crystal; symmetry; theory; calculated band gap [eV]
GeO₄Si; P2₁, no. 4; HSE06; 6.23
CsKAgPO4; Pnma; r²SCAN; 2.81
lithium orthoantimonate; I4̄3m, no. 217; HSE06; 4.52
CeCsS₃Zn; Cmcm, no. 63; HSE06; 3.38